Computed values

compound; symmetry; case; functional; result
TmScBC2; I4mm; -; DFT-r2SCAN; V/N 12.8 A^3/atom
monoclinic Nb3Ru2CuSn3; No. 9; -; DFT-HSE06; calculated bandgap 0.90 eV
Ti4N5; C2/m; interstitial He; DFT-r2SCAN; "binding energy of a single interstitial He atom -1.07 eV; relaxation volume Ω_rel of an interstitial helium atom 2.1 Å3; net cell magnetic moment change ΔM for one added He atom 0.00 μ_B"
RbPbBiF6; I4mm; -; DFT-r2SCAN; formation energy per atom -2.66 eV per atom